Simulation summary

Within PBEsol+DMFT, the (11-20) facet of tantalum vanadium oxide Ta2VO6 in P-31m (5.2 Å thick) is found to have a calculated band gap of 1.36 eV.

the thulium cobalt germanide TmCo2Ge2 in I4/mmm was studied in hybrid DFT (HSE06), where its calculated band gap equals 0.00 eV.

Within hybrid DFT (HSE06), Al3In3P2As3Sb in Pmm2 is found to have a calculated band gap of 1.29 eV.

Within vdW-DF3-opt2, the Ag2GeSSe2 (100) surface in Cmc2_1 (18.2 Å thick) is found to have a calculated band gap of 0.51 eV.